Simulation summary

[r2SCAN meta-GGA] amorphous InGaZnO4 of low density (5.53 g/cm³), O atom (bonded to 1 In, 2 Ga and 1 Zn; 3.01 Å from the defect) at interstitial H (charge -1; as H on metal; nearest metals Ga at 1.5 Å, Ga at 2.7 Å, Ga at 2.8 Å, Ga at 3.2 Å and Zn at 3.3 Å) (remark: not checked against measurements; a learned potential made the glass; usually not the lowest form at this charge; includes a lasting rearrangement of the glass; without the cell's charged background, about 0.2 eV higher per unit of positive charge; with the core hole its sign may differ): O 1s binding energy shift in the initial-state approximation, relative to the O mean in the pristine film = 0.62 eV, ΔEB(O 1s, initial state) with respect to the same site in the defect-free cell = -0.36 eV
[r2SCAN meta-GGA] amorphous oxide with a metal composition of In:Ga:Zn = 4:1:1, O atom (bonded to 3 In and 1 Zn; 2.61 Å from the defect) at an O vacancy holding one H (charge +1; as H on metal; the missing O was bonded to 3 In; nearest metals In at 2.1 Å, In at 2.3 Å, In at 2.5 Å, In at 3.1 Å and In at 3.2 Å) (remark: not checked against measurements; a learned potential made the glass; without the cell's charged background, about 0.2 eV higher per unit of positive charge; with the core hole its sign may differ): O 1s binding energy shift in the initial-state approximation, relative to the O mean in the pristine film = 0.38 eV, ΔEB(O 1s, initial state) with respect to the same site in the defect-free cell = 0.16 eV
[r2SCAN meta-GGA] a-In-Ga-O (cation ratio In:Ga = 1:5), O atom (bonded to 2 Ga; 4.00 Å from the defect) at an O vacancy (charge 0; the missing O was bonded to 4 Ga; nearest metals Ga at 1.9 Å, Ga at 1.9 Å, Ga at 2.4 Å, Ga at 2.8 Å and Ga at 3.1 Å) (remark: not checked against measurements; a learned potential made the glass; includes a lasting rearrangement of the glass; with the core hole its sign may differ): O 1s binding energy shift in the initial-state approximation, relative to the O mean in the pristine film = -0.90 eV, ΔEB(O 1s, initial state) with respect to the same site in the defect-free cell = 0.12 eV
[r2SCAN meta-GGA] a-In-Zn-O (cation ratio In:Zn = 1:2), O atom (bonded to 2 In and 2 Zn; 3.38 Å from the defect) at an O vacancy with one H 2.5 Å away (charge -1; as H on metal; the missing O was bonded to 1 In and 3 Zn; the metals nearest to the vacant site are In at 1.6 Å, Zn at 1.8 Å, Zn at 1.8 Å, Zn at 2.1 Å and In at 3.4 Å) (remark: not checked against measurements; a learned potential made the glass; it may ionize in a larger cell; metals trap two of the electrons, and in HSE06 such forms are almost never as stable as charge +1; without the cell's charged background, about 0.2 eV higher per unit of positive charge; with the core hole its sign may differ): O 1s binding energy shift in the initial-state approximation, relative to the O mean in the pristine film = 0.28 eV, ΔEB(O 1s, initial state) with respect to the same site in the defect-free cell = -0.10 eV
[r2SCAN meta-GGA] amorphous oxide with a metal composition of In:Ga:Zn = 1:4:1, O atom (bonded to 1 In and 2 Ga; 3.45 Å from the defect) at interstitial H (charge +1; as a hydroxyl; nearest metals Ga at 2.4 Å, Ga at 2.4 Å, Ga at 2.7 Å, In at 3.1 Å and Ga at 3.1 Å) (remark: not checked against measurements; a learned potential made the glass; without the cell's charged background, about 0.2 eV higher per unit of positive charge; with the core hole its sign may differ): O 1s binding energy shift in the initial-state approximation, relative to the O mean in the pristine film = 0.56 eV, ΔEB(O 1s, initial state) with respect to the same site in the defect-free cell = 0.50 eV
[r2SCAN meta-GGA] a-Ga-Zn-O (cation ratio Ga:Zn = 2:1), O atom (bonded to 3 Ga; 3.21 Å from the defect) at interstitial H (charge -1; as a hydroxyl; nearest metals Ga at 2.4 Å, Ga at 2.4 Å, Ga at 2.7 Å, Zn at 2.8 Å and Ga at 3.1 Å) (remark: not checked against measurements; a learned potential made the glass; metals trap two of the electrons; includes a lasting rearrangement of the glass; without the cell's charged background, about 0.2 eV higher per unit of positive charge; with the core hole its sign may differ): O 1s binding energy shift in the initial-state approximation, relative to the O mean in the pristine film = 0.16 eV, ΔEB(O 1s, initial state) with respect to the same site in the defect-free cell = -0.25 eV
[r2SCAN meta-GGA] a-In-Zn-O (cation ratio In:Zn = 2:1), O atom (bonded to 3 In and 1 Zn; 3.67 Å from the defect) at interstitial H (charge +1; as a hydroxyl; nearest metals Zn at 2.4 Å, In at 2.8 Å, In at 2.8 Å, In at 2.9 Å and In at 3.2 Å) (remark: not checked against measurements; a learned potential made the glass; without the cell's charged background, about 0.2 eV higher per unit of positive charge; with the core hole its sign may differ): O 1s binding energy shift in the initial-state approximation, relative to the O mean in the pristine film = 0.26 eV, ΔEB(O 1s, initial state) with respect to the same site in the defect-free cell = 0.06 eV
[r2SCAN meta-GGA] a-In2O3, O atom (bonded to 4 In; 3.08 Å from the defect) at interstitial H (charge +1; as a hydroxyl; nearest metals In at 2.5 Å, In at 2.6 Å, In at 2.7 Å, In at 2.8 Å and In at 2.9 Å) (remark: not checked against measurements; a learned potential made the glass; without the cell's charged background, about 0.2 eV higher per unit of positive charge; with the core hole its sign may differ): O 1s binding energy shift in the initial-state approximation, relative to the O mean in the pristine film = 0.74 eV, ΔEB(O 1s, initial state) with respect to the same site in the defect-free cell = 0.06 eV
[r2SCAN meta-GGA] a-In-Ga-O (cation ratio In:Ga = 1:2), O atom (bonded to 3 In and 1 Ga; 3.18 Å from the defect) at interstitial H (charge -1; as H on metal; nearest metals Ga at 1.6 Å, Ga at 2.0 Å, Ga at 2.9 Å, Ga at 3.0 Å and In at 3.1 Å) (remark: not checked against measurements; a learned potential made the glass; usually not the lowest form at this charge; without the cell's charged background, about 0.2 eV higher per unit of positive charge; with the core hole its sign may differ): O 1s binding energy shift in the initial-state approximation, relative to the O mean in the pristine film = -0.31 eV, ΔEB(O 1s, initial state) with respect to the same site in the defect-free cell = -0.08 eV
[r2SCAN meta-GGA] a-Ga-Zn-O (cation ratio Ga:Zn = 1:2), O atom (bonded to 4 Zn; 3.94 Å from the defect) at interstitial H (charge +1; as a hydroxyl; nearest metals Ga at 2.4 Å, Zn at 2.4 Å, Zn at 2.5 Å, Zn at 2.9 Å and Zn at 3.0 Å) (remark: not checked against measurements; a learned potential made the glass; includes a lasting rearrangement of the glass; without the cell's charged background, about 0.2 eV higher per unit of positive charge; with the core hole its sign may differ): O 1s binding energy shift in the initial-state approximation, relative to the O mean in the pristine film = -0.16 eV, ΔEB(O 1s, initial state) with respect to the same site in the defect-free cell = 0.14 eV
[r2SCAN meta-GGA] a-In-Ga-O (cation ratio In:Ga = 2:1), O atom (bonded to 2 In and 1 Ga; 3.11 Å from the defect) at an O vacancy holding one H (charge -1; as H on metal; the missing O was bonded to 1 In and 2 Ga; nearest metals Ga at 1.7 Å, Ga at 1.9 Å, In at 1.9 Å, In at 3.2 Å and In at 3.3 Å) (remark: not checked against measurements; a learned potential made the glass; it may ionize in a larger cell; metals trap two of the electrons, and in HSE06 such forms are almost never as stable as charge +1; without the cell's charged background, about 0.2 eV higher per unit of positive charge; with the core hole its sign may differ): O 1s binding energy shift in the initial-state approximation, relative to the O mean in the pristine film = -0.36 eV, ΔEB(O 1s, initial state) with respect to the same site in the defect-free cell = -0.29 eV
[r2SCAN meta-GGA] a-Ga-Zn-O (cation ratio Ga:Zn = 5:1), O atom (bonded to 3 Ga; 2.59 Å from the defect) at an O vacancy holding one H (charge -1; as H on metal; the missing O was bonded to 2 Ga and 1 Zn; nearest metals Ga at 1.4 Å, Ga at 1.8 Å, Zn at 2.8 Å, Ga at 3.2 Å and Ga at 3.3 Å) (remark: not checked against measurements; a learned potential made the glass; metals trap two of the electrons; without the cell's charged background, about 0.2 eV higher per unit of positive charge; with the core hole its sign may differ): O 1s binding energy shift in the initial-state approximation, relative to the O mean in the pristine film = -0.42 eV, ΔEB(O 1s, initial state) with respect to the same site in the defect-free cell = -0.11 eV
[r2SCAN meta-GGA] a-In-Ga-O (cation ratio In:Ga = 3:1), O atom (bonded to 1 In and 2 Ga; 1.92 Å from the defect) at interstitial H (charge +1; as a hydroxyl; nearest metals Ga at 2.2 Å, In at 2.6 Å, In at 2.6 Å, In at 2.7 Å and In at 2.7 Å) (remark: not checked against measurements; a learned potential made the glass; without the cell's charged background, about 0.2 eV higher per unit of positive charge; with the core hole its sign may differ): O 1s binding energy shift in the initial-state approximation, relative to the O mean in the pristine film = 0.11 eV, ΔEB(O 1s, initial state) with respect to the same site in the defect-free cell = 0.26 eV
[r2SCAN meta-GGA] amorphous oxide with a metal composition of In:Ga:Zn = 5:1:6, O atom (bonded to 3 In and 1 Zn; 3.00 Å from the defect) at an O vacancy with one H 2.5 Å away (charge -1; as H on metal; the missing O was bonded to 2 In and 2 Zn; the metals nearest to the vacant site are In at 1.6 Å, In at 1.9 Å, In at 2.5 Å, Zn at 2.5 Å and Zn at 2.8 Å) (remark: not checked against measurements; a learned potential made the glass; it may ionize in a larger cell; metals trap two of the electrons, and in HSE06 such forms are almost never as stable as charge +1; includes a lasting rearrangement of the glass; without the cell's charged background, about 0.2 eV higher per unit of positive charge; with the core hole its sign may differ): O 1s binding energy shift in the initial-state approximation, relative to the O mean in the pristine film = 0.44 eV, ΔEB(O 1s, initial state) with respect to the same site in the defect-free cell = 0.04 eV
[r2SCAN meta-GGA] a-In-Zn-O (cation ratio In:Zn = 1:5), O atom (bonded to 1 In and 3 Zn; 2.95 Å from the defect) at an O vacancy (charge +2; the missing O was bonded to 2 In and 2 Zn; nearest metals In at 2.2 Å, Zn at 2.2 Å, In at 2.4 Å, Zn at 2.5 Å and Zn at 3.2 Å) (remark: not checked against measurements; a learned potential made the glass; the structure isn't a minimum in HSE06; without the cell's charged background, about 0.2 eV higher per unit of positive charge; with the core hole its sign may differ): O 1s binding energy shift in the initial-state approximation, relative to the O mean in the pristine film = 0.62 eV, ΔEB(O 1s, initial state) with respect to the same site in the defect-free cell = 0.33 eV
[r2SCAN meta-GGA] a-Ga-Zn-O (cation ratio Ga:Zn = 1:1), O atom (bonded to 3 Ga; 3.29 Å from the defect) at interstitial H (charge -1; as a hydroxyl; nearest metals Zn at 2.4 Å, Ga at 2.4 Å, Zn at 2.4 Å, Zn at 2.6 Å and Ga at 3.2 Å) (remark: not checked against measurements; a learned potential made the glass; metals trap two of the electrons; includes a lasting rearrangement of the glass; without the cell's charged background, about 0.2 eV higher per unit of positive charge; with the core hole its sign may differ): O 1s binding energy shift in the initial-state approximation, relative to the O mean in the pristine film = 0.34 eV, ΔEB(O 1s, initial state) with respect to the same site in the defect-free cell = -0.45 eV